First-principles data

At the RPBE on rescaled rev-vdW-DF2 geometries level, the Sn_Si defect 2.1 Å beneath the Sc-terminated (010) surface of ScSi (b > a > c) (remark: the same calculation in rev-vdW-DF2 missed its lab check on pure metals) shows a substitution energy (Sn taken from solid α-Sn, Si returned to solid Si) of 1.01 eV.

At the r2SCAN+rVV10 on rescaled rev-vdW-DF2 geometries level, a single In_Si defect in the first atomic layer of Co/Si-terminated CoSi₂(110) (remark: the same calculation in rev-vdW-DF2 missed its lab check on pure metals) shows a substitution energy (In taken from gaseous InH3 minus 3/2 H2, Si returned to solid Si) of -1.74 eV and a segregation energy (from the like site 3.8 Å deep, negative if this site is favored) of -1.73 eV.

According to RPBE on rescaled rev-vdW-DF2 geometries, C49-TiSi₂(021), Si-terminated, with one top-plane Si replaced by Ti (a < c < b axis convention) (remark: the same calculation in rev-vdW-DF2 missed its lab check on pure metals; the real surface would probably be partly covered by its own adatoms; metastable, as the impurity lies lower away from the site) has a substitution energy (Ti taken from solid Ti, Si returned to solid Si) of 0.74 eV and a segregation energy (from the like site 5.4 Å deep, negative if this site is favored) of 0.15 eV.

According to r2SCAN+rVV10 on rescaled rev-vdW-DF2 geometries, substitutional Ni on the Si site 2.3 Å below the Mo/Si-terminated (110) surface of tetragonal MoSi₂ (remark: the same calculation in rev-vdW-DF2 missed its lab check on pure metals) has a substitution energy (Ni taken from ferromagnetic solid Ni, Si returned to solid Si) of 1.73 eV and a segregation energy (from the like site 4.5 Å deep, negative if this site is favored) of -0.25 eV.